Simulation summary

r²SCAN+rVV10 gives LaNi5P3 (Cmcm) a ΔHf of -0.88 eV/atom.